{"formula": "PbCaTi2O6", "sg": "I-42m", "xc": "SCAN", "remark": "doubtful", "hole mass (harmonic mean over directions) [m_e]": 1.199}
{"formula": "monoclinic In2Si2O7", "sg": "C2/m", "xc": "PBE", "remark": "doubtful", "hole mass (harmonic mean over directions) [m_e]": 5.843}
{"formula": "monoclinic PbSi3C4", "sg": "Cm", "xc": "GFN1-xTB (tight binding)", "remark": "doubtful", "hole mass (harmonic mean over directions) [m_e]": 1.897}
{"formula": "trigonal BAlAsSb", "sg": "P3m1", "xc": "PBE", "hole mass (harmonic mean over directions) [m_e]": 0.231, "shear modulus (Hill average) [GPa]": 53.23, "Young's modulus (Hill average) [GPa]": 129.8, "elastic constant C11 [GPa]": 155.6, "elastic constant C12 [GPa]": 39.29}
{"formula": "orthorhombic Li2SiO3", "sg": "Cmc2_1", "case": "(100)-plane biaxial strain: -0.8%", "xc": "LDA", "hole mass (harmonic mean over directions) [m_e]": 2.260, "energy relative to the unstrained cell [meV/atom]": 0.814, "mean in-plane stress, positive in tension [GPa]": -1.350}
{"formula": "orthorhombic AsNbO4", "sg": "Cmmm", "xc": "r²SCAN", "hole mass (harmonic mean over directions) [m_e]": 1.393}
{"formula": "ScInSi2O7", "sg": "C2", "xc": "r2SCAN+rVV10", "hole mass (harmonic mean over directions) [m_e]": 2.280}
{"formula": "tetragonal B12PbGe", "sg": "P4/mmm", "xc": "PBEsol", "remark": "doubtful", "hole mass (harmonic mean over directions) [m_e]": 0.393}
{"formula": "monoclinic LuScSi2O7", "sg": "C2", "case": "under 8 GPa", "xc": "PW91", "remark": "doubtful", "hole mass (harmonic mean over directions) [m_e]": 2.507}
{"formula": "tetragonal TaNbO5", "sg": "I4mm", "case": "under 8 GPa", "xc": "WC", "remark": "doubtful", "hole mass (harmonic mean over directions) [m_e]": 1.454}
{"formula": "rhombohedral BiGaO3", "sg": "R-3c", "xc": "PBE", "hole mass (harmonic mean over directions) [m_e]": 1.027}
{"formula": "SnGeTe2", "case": "2D sheet, biaxially strained in plane by +1%", "xc": "PBEsol", "hole mass (harmonic mean over directions) [m_e]": 0.111, "energy relative to the unstrained cell [meV/atom]": 1.560, "mean in-plane stress, positive in tension [N/m]": 0.585}
{"formula": "monoclinic LaAlTa2O8", "sg": "C2", "xc": "PBE", "remark": "doubtful", "hole mass (harmonic mean over directions) [m_e]": 2.719}
{"formula": "orthorhombic Ba4SrZr5O15", "sg": "Cmmm", "case": "(001)-plane biaxial strain: +1.5%", "xc": "PBE", "remark": "doubtful", "hole mass (harmonic mean over directions) [m_e]": 1.357}
{"formula": "orthorhombic InGa2P3", "sg": "Cmc2_1", "case": "uniaxial strain ε = -1% along [100]", "xc": "PBE", "hole mass (harmonic mean over directions) [m_e]": 0.214, "energy relative to the unstrained cell [meV/atom]": 0.816, "uniaxial stress, positive in tension [GPa]": -1.150}
{"formula": "TlAlH4", "sg": "I4/mcm", "case": "+1.5% biaxial strain in the (001) plane", "xc": "GLLB-SC", "hole mass (harmonic mean over directions) [m_e]": 0.475}
{"formula": "monoclinic Mg3CdZn2S6", "sg": "Pm", "xc": "mBJ", "hole mass (harmonic mean over directions) [m_e]": 0.848}
{"formula": "KCaCO3F", "sg": "P-6m2", "case": "-2% biaxial strain in the (0001) plane", "xc": "vdW-DF-cx", "remark": "doubtful", "hole mass (harmonic mean over directions) [m_e]": 1.323}
{"formula": "W4SeTe7", "sg": "P3m1", "xc": "rev-vdW-DF2", "hole mass (harmonic mean over directions) [m_e]": 1.348}
{"formula": "2H-MoTe2", "case": "under uniaxial strain of +3.6% in the [1-100] direction, other dimensions fixed", "xc": "r2SCAN+rVV10", "hole mass (harmonic mean over directions) [m_e]": 1.198, "energy relative to the unstrained cell [meV/atom]": 12.37, "uniaxial stress, positive in tension [GPa]": 4.130}
{"formula": "monoclinic Li2ZnO2", "sg": "P2_1/c", "xc": "mBJ", "remark": "doubtful", "hole mass (harmonic mean over directions) [m_e]": 1.944}
{"formula": "rhombohedral B2NP", "sg": "R3m", "xc": "GFN1-xTB (tight binding)", "hole mass (harmonic mean over directions) [m_e]": 0.321, "shear modulus (Hill average) [GPa]": 170.8, "Young's modulus (Hill average) [GPa]": 404.6, "elastic constant C11 [GPa]": 412.4, "elastic constant C12 [GPa]": 83.89}
{"formula": "Ge2Sc2Te5", "sg": "P-3m1", "xc": "PBEsol", "hole mass (harmonic mean over directions) [m_e]": 0.777}
{"formula": "trigonal Ga5AlN6", "sg": "P31m", "case": "uniaxial strain ε = -2% along [11-20]", "xc": "PBE", "hole mass (harmonic mean over directions) [m_e]": 0.485, "energy relative to the unstrained cell [meV/atom]": 4.185, "uniaxial stress, positive in tension [GPa]": -5.669}